crystal  symmetry  functional  DOS within ~0.4 eV of EF [states/eV per atom]
SnGePbSi5  #8  r2SCAN meta-GGA  0.057